Simulation summary

rocksalt tantalum monocarbide; r²SCAN; bulk elastic modulus 341 GPa [observed: bulk modulus = 330 GPa (298 K, isothermal)]
MnSnNBi (space group P3m1); MACE-MPA-0 (machine-learned potential) (remark: not the ground state; doubtful: it relaxed to a cell whose proportions differ from the given one's by over 8%); bulk elastic modulus 39 GPa
GeHf₂N₄ (space group I4̄2d); PET-MAD-S 1.6 (machine-learned potential); bulk elastic modulus 180 GPa
MgHgSeTe (space group P3m1); PBE; bulk elastic modulus 37 GPa
MgZnSn2O6 (space group R3); PBEsol; bulk elastic modulus 156 GPa
AlBPSb (space group R3m); PET-OMAD-S (machine-learned potential); bulk elastic modulus 87 GPa
Al3AsS3 (space group R3m); MACE-MPA-0 (machine-learned potential); bulk elastic modulus 35 GPa
HfMoCN (space group R3m); PET-OMat-S (machine-learned potential); bulk elastic modulus 271 GPa
PdNiSi₂ (space group Pmn2₁); SevenNet-0 (machine-learned potential) (remark: doubtful: it relaxed to a cell whose proportions differ from the given one's by over 8%); bulk elastic modulus 150 GPa
SrO (space group Fm-3m), on the lattice of BaO; PET-OMAD-S (machine-learned potential); bulk elastic modulus 28 GPa [observed: unstrained SrO (NaCl type, Fm-3m): bulk modulus = 91 GPa (mean cation polyhedral modulus, equals crystal's by symmetry)]
TaW₅N₆ (space group P3m1); MACE-MPA-0 (machine-learned potential); bulk elastic modulus 184 GPa
wurtzite boron phosphide; LDA; bulk elastic modulus 177 GPa [observed: BP (F-43m): bulk modulus = 173 GPa]
dhcp aluminum (space group P6₃/mmc); EAM (force field); bulk elastic modulus 72 GPa [observed: Al (Fm-3m): bulk modulus = 70 GPa]
LiPd₇ (space group Fm3̄m); GFN1-xTB (tight binding); bulk elastic modulus 127 GPa
GaAlAs₂ (space group P3m1); MACE-MPA-0+D3(BJ) (machine-learned potential); bulk elastic modulus 82 GPa
SrGaGeH (space group P3m1); PET-OMat-S+D3(BJ) (machine-learned potential); bulk elastic modulus 53 GPa